Calculated properties

underdense amorphous InGaZnO4 of density 5.24 g/cm³, Zn atom (bonded to 5 O; 3.26 Å from the defect) at an O vacancy holding one H (charge +1; as H on metal; the missing O was bonded to 2 Ga and 2 Zn; nearest metals Ga at 1.8 Å, Ga at 1.9 Å, Zn at 2.6 Å, Zn at 3.3 Å and Zn at 3.6 Å); DFT-r2SCAN (remark: such values missed their lab check; a learned potential made the glass); quadrupole coupling C_Q of ⁶⁷Zn: 9.7 MHz; field-gradient asymmetry η: 0.46